Calculations on the radium scandium protactinium oxide Ra₂ScPaO₆ (space group Fm-3m, cubic) with DFT (r2SCAN) yield a mean atomic volume of 16 Å³ per atom.
Calculations on ScAsO3 (space group P6322) with r²SCAN+rVV10 yield a net magnetic moment μ of 0.0 μ_B/atom.
With r²SCAN, from the Fermi surface, we obtain for TiCoRu2Al2 (space group P-3m1) an average unscreened plasma frequency of 3.84 eV.
Calculations on the (0 0 1) Ti₃VReNiO surface (space group I4₁md, tetragonal) with DFT (r2SCAN) yield a specific surface energy of 2.7 J/m2.